With DFT-r2SCAN, we obtain for G-phase Nb6Fe16Si7 in #225 an average Bader volume per Nb atom of 15.2 Å^3, an average Bader volume per Fe atom of 11.6 Å^3 and an average Bader volume per Si atom of 13.2 Å^3. Calculations on CaNiZn in #62 with DFT-r2SCAN yield an average Bader volume per Ca atom of 13.8 Å^3, an average Bader volume per Ni atom of 21.0 Å^3 and an average Bader volume per Zn atom of 19.7 Å^3. Calculations on CsNO3 in Pmmn with DFT-r2SCAN yield an average Bader volume per Cs atom of 34.4 Å^3, an average Bader volume per N atom of 5.9 Å^3 and an average Bader volume per O atom of 15.8 Å^3. Calculations on Cs2LuP2S7 in #5 with r2SCAN+rVV10 yield an average Bader volume per Cs atom of 36.8 Å^3, an average Bader volume per Lu atom of 14.4 Å^3, an average Bader volume per P atom of 10.3 Å^3 and an average Bader volume per S atom of 29.9 Å^3. With DFT-r2SCAN, we obtain for Gd4Au2O9 in #60 an average Bader volume per Gd atom of 14.6 Å^3, an average Bader volume per Au atom of 15.6 Å^3 and an average Bader volume per O atom of 13.0 Å^3. Calculations on C15H14O6 in #4 with r2SCAN+rVV10 yield an average Bader volume per C atom of 8.1 Å^3, an average Bader volume per H atom of 6.1 Å^3 and an average Bader volume per O atom of 16.2 Å^3. Calculations on RbCoOSe in #4 with r2SCAN+rVV10 yield an average Bader volume per Rb atom of 28.8 Å^3, an average Bader volume per Co atom of 11.3 Å^3, an average Bader volume per O atom of 12.6 Å^3 and an average Bader volume per Se atom of 41.6 Å^3. Calculations on Cu2ZnAl in #123 with DFT-r2SCAN yield an average Bader volume per Cu atom of 15.2 Å^3, an average Bader volume per Zn atom of 12.4 Å^3 and an average Bader volume per Al atom of 7.6 Å^3. With DFT-r2SCAN, we obtain for AgIn4 in I4/m an average Bader volume per Ag atom of 22.3 Å^3 and an average Bader volume per In atom of 24.2 Å^3. With DFT-r2SCAN, we obtain for MoCuP2 in P63/mmc an average Bader volume per Mo atom of 13.7 Å^3, an average Bader volume per Cu atom of 10.6 Å^3 and an average Bader volume per P atom of 16.7 Å^3. With DFT-r2SCAN, we obtain for CaV4S8 in #8 an average Bader volume per Ca atom of 13.9 Å^3, an average Bader volume per V atom of 9.1 Å^3 and an average Bader volume per S atom of 27.0 Å^3. With r2SCAN+rVV10, we obtain for TaSe3 in Pmmn an average Bader volume per Ta atom of 12.8 Å^3 and an average Bader volume per Se atom of 26.1 Å^3. Calculations on C15H15MnN4O5 in #2 with r2SCAN+rVV10 yield an average Bader volume per Mn atom of 7.9 Å^3, an average Bader volume per C atom of 9.2 Å^3, an average Bader volume per O atom of 18.1 Å^3, an average Bader volume per N atom of 10.6 Å^3 and an average Bader volume per H atom of 6.3 Å^3. Calculations on Pd2Bi in #63 with DFT-r2SCAN yield an average Bader volume per Pd atom of 17.6 Å^3 and an average Bader volume per Bi atom of 20.7 Å^3. Calculations on BaCrO4 in #63 with DFT-r2SCAN yield an average Bader volume per Ba atom of 24.9 Å^3, an average Bader volume per Cr atom of 7.2 Å^3 and an average Bader volume per O atom of 18.7 Å^3. Calculations on Sr3Rh2O6 in R-3c with DFT-r2SCAN yield an average Bader volume per Sr atom of 15.8 Å^3, an average Bader volume per Rh atom of 13.1 Å^3 and an average Bader volume per O atom of 12.4 Å^3. With DFT-r2SCAN, we obtain for Sc4InC2S in #187 an average Bader volume per Sc atom of 10.5 Å^3, an average Bader volume per In atom of 34.7 Å^3, an average Bader volume per C atom of 18.2 Å^3 and an average Bader volume per S atom of 23.1 Å^3. Calculations on Ti4Ta2In3C3 in #15 with DFT-r2SCAN yield an average Bader volume per Ti atom of 10.1 Å^3, an average Bader volume per Ta atom of 14.9 Å^3, an average Bader volume per In atom of 24.5 Å^3 and an average Bader volume per C atom of 12.8 Å^3. With r2SCAN+rVV10, we obtain for LiH2PO2 in #12 an average Bader volume per Li atom of 3.0 Å^3, an average Bader volume per H atom of 10.9 Å^3, an average Bader volume per P atom of 4.9 Å^3 and an average Bader volume per O atom of 20.0 Å^3. With r2SCAN+rVV10, we obtain for PtRhTe6 in #148 an average Bader volume per Pt atom of 21.1 Å^3, an average Bader volume per Rh atom of 17.9 Å^3 and an average Bader volume per Te atom of 27.0 Å^3. With r2SCAN+rVV10, we obtain for Tl3Zn2Cl2F5 in #139 an average Bader volume per Tl atom of 25.3 Å^3, an average Bader volume per Zn atom of 9.1 Å^3, an average Bader volume per Cl atom of 26.9 Å^3 and an average Bader volume per F atom of 12.7 Å^3. Calculations on InIr4Te8 in F-43m with r2SCAN+rVV10 yield an average Bader volume per In atom of 26.4 Å^3, an average Bader volume per Ir atom of 20.6 Å^3 and an average Bader volume per Te atom of 31.8 Å^3. With DFT-r2SCAN, we obtain for MgIr2Ga in #123 an average Bader volume per Mg atom of 4.8 Å^3, an average Bader volume per Ir atom of 21.1 Å^3 and an average Bader volume per Ga atom of 9.8 Å^3. Calculations on BaSbI in #63 with r2SCAN+rVV10 yield an average Bader volume per Ba atom of 28.6 Å^3, an average Bader volume per Sb atom of 37.4 Å^3 and an average Bader volume per I atom of 52.7 Å^3. With DFT-r2SCAN, we obtain for Y4CoAu3 in #123 an average Bader volume per Y atom of 15.7 Å^3, an average Bader volume per Co atom of 24.8 Å^3 and an average Bader volume per Au atom of 30.1 Å^3. With r2SCAN+rVV10, we obtain for RbTlGeSe2S in #12 an average Bader volume per Rb atom of 28.6 Å^3, an average Bader volume per Tl atom of 31.9 Å^3, an average Bader volume per Ge atom of 14.4 Å^3, an average Bader volume per Se atom of 37.7 Å^3 and an average Bader volume per S atom of 31.2 Å^3. With DFT-r2SCAN, we obtain for MnZr5N6 in #12 an average Bader volume per Mn atom of 9.7 Å^3, an average Bader volume per Zr atom of 11.3 Å^3 and an average Bader volume per N atom of 12.8 Å^3. With r2SCAN+rVV10, we obtain for Sr(SeH)I in #186 an average Bader volume per Sr atom of 21.1 Å^3, an average Bader volume per H atom of 7.6 Å^3, an average Bader volume per Se atom of 39.3 Å^3 and an average Bader volume per I atom of 55.0 Å^3. Calculations on Sr2TcO4 in I4/mmm with DFT-r2SCAN yield an average Bader volume per Sr atom of 16.5 Å^3, an average Bader volume per Tc atom of 10.0 Å^3 and an average Bader volume per O atom of 13.7 Å^3. With DFT-r2SCAN, we obtain for ZrHg2In in P4/mmm an average Bader volume per Zr atom of 16.3 Å^3, an average Bader volume per Hg atom of 23.9 Å^3 and an average Bader volume per In atom of 21.5 Å^3. Calculations on C16H28O2S2Si4 in #2 with r2SCAN+rVV10 yield an average Bader volume per H atom of 7.2 Å^3, an average Bader volume per Si atom of 4.0 Å^3, an average Bader volume per C atom of 13.7 Å^3, an average Bader volume per O atom of 17.3 Å^3 and an average Bader volume per S atom of 24.8 Å^3. With DFT-r2SCAN, we obtain for CaLaIn6 in #123 an average Bader volume per Ca atom of 14.5 Å^3, an average Bader volume per La atom of 23.8 Å^3 and an average Bader volume per In atom of 28.8 Å^3.